First-principles data

r²SCAN gives Pb3S2Se (C2/c) (-2.4% biaxial strain in the (001) plane) a volume of 27 Å³ per atom.
GGA-PBEsol predicts that Zn5SSe3Te (R3m) (remark: without LO-TO splitting) has a highest zone-center phonon frequency of 317 cm⁻¹.
MACE-MPA-0 (machine-learned potential) predicts that Au2Cu2SnSb (I4mm) (-2% (001) biaxial strain) has a volume of 19 Å³ per atom.
HSE predicts that Ti4N (Pm-3m) (on the lattice of Zr4N) has a net magnetic moment of 0.2 μB per atom.
HISS gives Be5Sc (P6/mmm) a volume of 10 Å³ per atom.
HSE predicts that CuAu-I ordered InGaAs2 (P-4m2) has a calculated band gap of 0.7 eV. Experiment gives Ga0.5In0.5As (alloy, F-43m) a band gap of 0.72 eV (polycrystal, 300 K, direct, n = 5e16 to 2.5e18 cm-3, photoconductivity).
r²SCAN predicts that BaZrO3 (I4/mcm) (+4.5% shear, axes [110] and [001]) has a lowest optical phonon at the zone centre (negative if imaginary) of 41.01 cm⁻¹, a mean electronic relative permittivity of 4.496 and a long-wavelength refractive index (mean over directions) of 2.120. As measured, unstrained BaZrO3 (Pm-3m) has an electronic permittivity of 4.
HSE gives ordered GaP0.6Sb0.4 (R3m) (-0.8% [11-20] uniaxial strain) a calculated band gap of 0.4 eV.
GAM predicts that ZrGeO4 (Cmmm) (+3% biaxial strain in the (001) plane, other dimensions held) has an energy relative to the unstrained cell of 20.80 meV/atom and a mean in-plane stress, positive in tension of 9.478 GPa.
DD-r2SCANH+SOC gives K2ThSnSeS3 (Pm) a calculated smallest direct gap of 2.696 eV.
HISS gives LaLuIr4B4N2 (Cmmm) a calculated band gap of 0.0 eV.
LDA predicts that TaSi (P213) (remark: doubtful: it includes the strain energy of another functional's geometry) has a formation energy of -0.5 eV per atom.
r²SCAN gives MgSc2HfO6 (R-3) a density of 5.369 g/cm³, a mean distance to the nearest neighbour of 2.066 Å, a lattice constant a of 5.395 Å, a lattice constant c of 14.31 Å and a mean distance from the Sc site to its 3 nearest neighbours of 2.058 Å.
HSE06+D3(BJ) gives N2S3O (Cc) a lowest optical phonon at the zone centre (negative if imaginary) of 61.19 cm⁻¹.
HSEsol predicts that ordered Ge0.625Si0.375 (R3m) has a calculated band gap of 1.0 eV.
GGA-PBEsol gives La4Pt4SbP3 (Imm2) (using the La4Pt4SbAs3 cell parameters) a density of states within about 0.4 eV of the Fermi level of 0.406 states/eV per atom.
GGA-PBEsol predicts that NaLi3TiS4 (P-43m) has a volume of 22 Å³ per atom.
HSE predicts that RuAgZn2 (P4/mmm) has an elastic Debye temperature of 370.7 K.
r²SCAN predicts that MgCu2SnSe3Te (Cm) has a formation energy of -0.5 eV per atom.
GGA-PBEsol predicts that K2CuIrH6 (P-3m1) (+0.5% (0001) biaxial strain) has a volume of 14 Å³ per atom.
PET-OMat-S (machine-learned potential) predicts that Bi2O2S (P-3m1) (-2% (0001) biaxial strain) has a lowest optical phonon at the zone centre (negative if imaginary) of 68.43 cm⁻¹.
r²SCAN gives ordered Hf0.5Ti0.5Ge2 (Amm2) (-1.2% (001) biaxial strain) a lowest optical phonon at the zone centre (negative if imaginary) of 93.30 cm⁻¹.
PET-MAD-S 1.6 (machine-learned potential) predicts that Cs2AuI (R3m) (remark: without LO-TO splitting) has a highest zone-center phonon frequency of 69 cm⁻¹.
r2SCAN+D4 predicts that LiZn2GaS4 (I-42m) has a calculated band gap of 3.2 eV.
AM05 gives KSbO2 (C2/c) a volume of 19 Å³ per atom.
HISS gives ZrTiTa2Mo6 (Amm2) a density of states within about 0.4 eV of the Fermi level of 0.665 states/eV per atom.
PET-OMat-S (machine-learned potential) predicts that Sr2Ni3 (P-3m1) (remark: without LO-TO splitting) has a highest zone-center phonon frequency of 257 cm⁻¹.
GGA-PBEsol predicts that ScIn2AlN4 (R-3m) (remark: without LO-TO splitting) has a highest zone-center phonon frequency of 635 cm⁻¹.
r²SCAN gives kesterite Cu2ZnSnSe4 (external pressure of 4.5 GPa) a change in volume of -5.864 %.
GGA-PBEsol predicts that Sr3La3P3TeSe2 (Cm) has a formation energy of -1.7 eV per atom.
GGA-PBEsol predicts that SrSnO3 (R-3) has a bulk modulus of 118 GPa.
HISS gives Sc2SbTe (R3m) a calculated band gap of 0.0 eV.